{"compound": "(100)-oriented ZnNa2SiSe4 surface", "space_group": "I-4, tetragonal", "system": "thickness t = 16.6 Å", "method": "DFT (LDA)", "ionization potential [eV]": 5.86}
{"compound": "Ag3Cu intermetallic", "space_group": "P4/nmm, tetragonal", "system": "(100) facet, thickness t = 8.5 Å", "method": "DFT (LDA)", "remark": "doubtful", "density of states within about 0.2 eV of the Fermi level [states/eV per atom]": 0.357}
{"compound": "Zr5In3 intermetallic", "system": "slab model of the (110) surface, thickness ≈ 8 Å, indexed as {101} in the underlying tetragonal cell, Sn substituted for the outermost In", "method": "vdW-DF", "work function [eV]": 3.66}
{"compound": "ordered Cd0.8Hg0.2Se0.4Te0.6", "space_group": "Cm, monoclinic", "system": "arsenic substituting for tellurium (site 2 of 3), site fraction 1/9", "method": "DFT-HSE06", "remark": "doubtful: it includes the strain energy of another functional's geometry", "substitution energy [eV]": 1.33}
{"compound": "La3TiPd12 intermetallic", "space_group": "P4/mmm, tetragonal", "method": "WC", "density of states within about 0.4 eV of the Fermi level [states/eV per atom]": 0.306}
{"compound": "Y4InSe3", "space_group": "I4/mmm", "method": "HSEsol", "volume [Å³ per atom]": 24.6}
{"compound": "ZrTa2WC4", "space_group": "R3m", "system": "(11-20) surface, 4.7 Å film", "method": "HSE03", "theoretical band gap [eV]": 0.00}
{"compound": "ordered In0.125Ga0.375Al0.5Se", "space_group": "P3m1, trigonal", "system": "neutral antisite gallium on the selenium sublattice (site 5 of 8), 48-site supercell", "method": "DFT (LDA)", "remark": "doubtful: the moment doesn't fit the electron count, so bands are partly filled on this k-mesh", "net spin moment of the cell [μB]": 0.755, "largest spin moment on one atom [μB]": 0.190}